DFT results

We ran PBEsol on neutral H at an interstitial site in tetragonal La8GeSe7 (I4/mmm) (32-atom cell) and found that its N(E) within ~0.4 eV of E_F is 0.512 states/eV per atom.

When neutral B at an interstitial site in monoclinic Sr3Au9Ag2 (C2/m) (28-atom cell) is calculated with MS-B86bl, the N(E) within ~0.4 eV of E_F is 0.320 states/eV per atom.

When a Ga-for-Si substitution (site 6 of 9) in trigonal Sn2Si9C (P3m1) (1 in 27) is calculated with HSE06, the N(E) within ~0.4 eV of E_F is 0.059 states/eV per atom.

When a neutral Sb-on-Pd antisite (11-fold site) in hexagonal BaPd6Sb4 (P-6m2) (33-atom cell) is calculated with HSE06, the N(E) within ~0.4 eV of E_F is 0.337 states/eV per atom.

When an O-for-N substitution (next to 2 Hf and 4 Ti) in tetragonal Hf3TiN4 (P4/mmm) (1 in 16) is calculated with vdW-DF2, the N(E) within ~0.4 eV of E_F is 0.410 states/eV per atom.

We ran GFN1-xTB (tight binding) on trigonal Si5C3 (P3m1) and found that its N(E) within ~0.4 eV of E_F is 0.261 states/eV per atom.

We ran HISS on VAu15Cu16 (I4/mmm) and found that its N(E) within ~0.4 eV of E_F is 0.224 states/eV per atom, its spin polarization near E_F is 0.15 % and its largest local spin magnetic moment μ_spin is 2.608 μ_B.

When tetragonal TaNbFe6 (P4/mmm) is calculated with r2SCAN, the N(E) within ~0.4 eV of E_F is 0.842 states/eV per atom, the spin polarization near E_F is -84.20 % and the largest local spin magnetic moment μ_spin is 1.968 μ_B.

When a Nb-for-Ni substitution in B2 NiAl (1 in 16) is calculated with optB88-vdW, the N(E) within ~0.4 eV of E_F is 0.501 states/eV per atom.

When a Ge-for-Al substitution in rhombohedral InAlTe3 (R3m) (1 in 7) is calculated with r2SCAN+SOC, the N(E) within ~0.4 eV of E_F is 0.272 states/eV per atom.

We ran r2SCAN on a Cs-for-Ba substitution (14-fold site) in rhombohedral Ba3Ag2 (R-3) (1 in 18) and found that its N(E) within ~0.4 eV of E_F is 0.965 states/eV per atom.

When a neutral Si-site vacancy in orthorhombic BaGa2Si2 (Cmcm) (30-atom cell) is calculated with r2SCAN+rVV10, the N(E) within ~0.4 eV of E_F is 0.249 states/eV per atom.

We ran HISS on monoclinic Sc5Si6 (P2/m) and found that its N(E) within ~0.4 eV of E_F is 0.312 states/eV per atom.

When La2Ru2Ir2As3P (C2) is calculated with PBEsol, the N(E) within ~0.4 eV of E_F is 0.546 states/eV per atom.

When a neutral Zr-site vacancy (site 3 of 3) in monoclinic Zr5C4N (C2/m) (30-atom cell) is calculated with HSE06, the N(E) within ~0.4 eV of E_F is 0.210 states/eV per atom.

When a neutral Au-site vacancy (site 2 of 3) in orthorhombic MnAu3 (Fmmm) (32-atom cell) is calculated with r2SCAN, the N(E) within ~0.4 eV of E_F is 0.302 states/eV per atom, the M_tot per cell is 0.000 μ_B and the largest local spin magnetic moment μ_spin is 4.434 μ_B.

We ran PBEsol on Y5LuRu4Ni2 (I4/mmm) and found that its N(E) within ~0.4 eV of E_F is 0.551 states/eV per atom, its G_VRH is 50.71 GPa, its Hill Young's modulus E_H is 132.7 GPa, its max. Γ phonon freq. (computed cell) is 213.1 cm-1, its alloy formation enthalpy from the P4/mmm parent compounds Y3Ru2Ni and Lu3Ru2Ni is 1.482 meV per atom and its Poisson's ratio (Hill) is 0.308.

When Nb2Mo2AlC3 (P63/mmc) is calculated with r2SCAN, the N(E) within ~0.4 eV of E_F is 0.447 states/eV per atom.

When a Hg-for-Ag substitution (site 1 of 2) in monoclinic Ag3F8 (P21/c) (8.33% Hg) is calculated with PBEsol, the N(E) within ~0.4 eV of E_F is 0.304 states/eV per atom.

We ran PBEsol on In substituting for Ga in SrGaSi (P-6m2) (1 in 8) and found that its N(E) within ~0.4 eV of E_F is 0.370 states/eV per atom.

When a neutral Se-site vacancy (site 1 of 5) in trigonal Hf3Ti2Se10 (P-3m1) (45-atom cell) is calculated with rVV10, the N(E) within ~0.4 eV of E_F is 0.412 states/eV per atom.

When a neutral Te-site vacancy in rhombohedral Sc2TeS (R3m) (28-atom cell) is calculated with LDA (remark: doubtful: the average over energy may be far from the value at the Fermi level itself, and can even change the other way), the N(E) within ~0.4 eV of E_F is 0.515 states/eV per atom.

When rutile VO2 (P42/mnm) is calculated with BLYP, the N(E) within ~0.4 eV of E_F is 0.529 states/eV per atom, the spin polarization near E_F is 90.58 % and the largest local spin magnetic moment μ_spin is 0.840 μ_B.

We ran PBEsol on a neutral Ta vacancy in TaCuGe (Pnma) (24-atom cell) and found that its N(E) within ~0.4 eV of E_F is 0.366 states/eV per atom.